At the r2SCAN+U, at 0 K, by one route level, Ba2SmMoO6 [C2/m] shows a Psp of 0 μC cm⁻².